First-principles data

Task: estimate the the equilibrium of acceptors and holes (r²SCAN, with HSE06's dopant levels and band edges) result for MgHgO2 [R-3m] (put: acceptor, on: anion, density: 19, kelvin: 700, level: hse06).
Answer: log10 of the free hole concentration in cm⁻³ at 700 K 8.2 and E$_{F}$ − E$_{VBM}$ (T = 700 K) 1.77 eV

Task: estimate the py-sc-fermi, on r²SCAN's energies with HSE06's band edges result for orthorhombic Cd3 S2 Te1 [Cmc2$_{1}$] (put: acceptor, on: cation, density: 19, kelvin: 700, level: hse06-edges).
Answer: log10 of the free hole concentration in cm⁻³ at 700 K 13.9 and E$_{F}$ − E$_{VBM}$ (T = 700 K) 0.90 eV